Computed values

formula & space group & case & theory & remark & result & measured \\
\hline
NiCo₂Fe₃Mn₆ & Cc & - & MEAM (force field) & - & Hill-averaged shear modulus GH 49.30 GPa; Young's modulus (Voigt–Reuss–Hill average) 134.4 GPa; maximum zone-centre vibrational frequency of the computational cell 260.8 cm-1; energy relative to the Cm ordering with 67% unlike pairs -0.030 meV atom⁻¹; Poisson's ratio (Hill) 0.363; vL (polycrystal) 5.386 km s⁻¹ & - \\
C3S2 & Cmce & +1.5% shear strain between [100] and [010] & PBE0 & - & computed Eg 3.56 eV & - \\
In₃Cr₄Hf & P4/mmm & - & DFT (PBEsol) & without LO-TO splitting & ω_max(Γ) 222 cm-1 & - \\
Al₆AsN₅ & P31m & - & hybrid DFT (HSE06) & doubtful & directional harmonic mean hole mass ⟨1/mh*⟩⁻¹ 1.588 m_0 & - \\
4Hb-TaSe2 & P63/mmc & -2.4% uniaxial strain along [11-20], other dimensions held & rev-vdW-DF2 & - & computed Eg 0.00 eV & unstrained TaSe2 (2H, P63/mmc): band gap = 0 eV (a metal, no gap) \\
alpha-B & R-3m & +2.4% biaxial strain in the (11-20) plane & DFT (LDA) & - & directional harmonic mean hole mass ⟨1/mh*⟩⁻¹ 0.309 m_0 & unstrained B (β-rhombohedral, R-3m): hole mass = 1.8 m_e \\
MoK₂OCl₅ & I4mm & - & DFT (r2SCAN) & - & magnetization M 0.11 Bohr magnetons per atom & - \\
GaLaN₂ & P3₁21 & - & MACE-MPA-0 (machine-learned potential) & - & Hill-averaged shear modulus GH 47.57 GPa; Young's modulus (Voigt–Reuss–Hill average) 125.2 GPa; second-order elastic constant C11 180.6 GPa; second-order elastic constant C12 88.93 GPa; second-order elastic constant C13 76.70 GPa; second-order elastic constant C33 172.7 GPa & - \\
BaLuCuS2Te & Cmcm & - & N12 & doubtful: it includes the strain energy of another functional's geometry & formation energy -1.38 eV atom⁻¹ & - \\
PtCo3Ni & R3m & -0.75% uniaxial strain along [010] & HSEsol & - & computed Eg 0.00 eV & - \\
HfTi3O8 & Immm & -0.8% uniaxial strain along [100] & hybrid DFT (HSE06) & - & average volume per atom 10.8 Å³/atom & - \\
Ga4N2PSb & Amm2 & - & TM & doubtful: it includes the strain energy of another functional's geometry & formation energy 0.00 eV atom⁻¹ & - \\